CoIn₆ (P4/mmm), point defect Pb_In (site 2 of 3), 1 in every 24 substituted | HSE | D(E) averaged from about 0.4 eV below to about 0.4 eV above EF 0.510 states/eV per atom